| compound | space group | functional | calculated energy band gap [eV] |
|---|---|---|---|
| LiMg2Zr4Cu | P4/mmm | DFT (r2SCAN) | 0.00 |